Calculated properties

[SevenNet-0 (machine-learned potential)] Zn2MgO3 in P-3m1, #164, (0001) in-plane biaxial strain of +3%: energy relative to the unstrained cell = 16.25 meV/atom, mean in-plane stress, positive in tension = 8.560 GPa
[PET-OMat-S (machine-learned potential)] rutile SnO2 in P42/mnm, #136, (001) in-plane biaxial strain of +1.5%: energy relative to the unstrained cell = 4.445 meV/atom, mean in-plane stress, positive in tension = 3.648 GPa
[PET-OMat-S (machine-learned potential)] NiLaSi in I41md, #109, (001) in-plane biaxial strain of -4.5%: volume = 19.7 Å³/atom
[GGA-PBE] rutile MgF2, (001) in-plane biaxial strain of +2%: lattice constant a = 4.778 Å, lattice constant c = 3.050 Å, density = 2.972 g/cm³, mean distance to the nearest neighbour = 2.020 Å, shortest distance from Mg to its first shell of neighbours = 2.020 Å, longest distance from Mg to its first shell of neighbours = 2.053 Å; vs measured: unstrained MgF2 (sellaite, rutile type, P42/mnm): a = 4.621, c = 3.05 Å (291 K, X-ray diffraction); unstrained MgF2 (tetragonal, P42/mnm): density = 3.177 g/cm³ (single crystal, 298 K)